Q: What does r2SCAN meta-GGA give for MnP2 (manganese phosphide) (Pnnm, #58)?
A: The mean atomic volume is 13.6 Å³/atom.

Task: estimate the HSE06 hybrid DFT result for CsIn3O5 (cesium indium oxide) (Pnma, #62).
Answer: theoretical E_g 3.07 eV

Task: estimate the r2SCAN meta-GGA result for Al7Be8MnN24Si8 (P1, #1) (remark: the magnetic order is undecided).
Answer: net magnetization 0.08 μ_B/atom

Task: estimate the the study of a defect (r2SCAN+rVV10, against HSE06's band edges) result for the point defect H_{i} in KNa2Sb (potassium sodium antimonide) (Fm-3m, #225).
Answer: ΔE_f of the defect at midgap under optimal growth conditions for its formation 1.59 eV

Q: What does r2SCAN meta-GGA give for the B2 TiZn(111) surface (Pm-3m, #221)?
A: The surface energy σ is 2.33 J m-2.

Q: What does r2SCAN meta-GGA give for the (321) surface plane of Nb4FeP (niobium iron phosphide) (I422, #97)?
A: The surface energy σ is 2.54 J m-2.

Q: What does r2SCAN meta-GGA give for the BaGeLi2Te4(100) surface (I-42m, #121)?
A: The VBM depth below vacuum is 5.73 eV.

Task: estimate the r2SCAN meta-GGA result for the N10PbSi7(100) surface (Pc, #7) (remark: may be polar).
Answer: surface energy σ 2.09 J m-2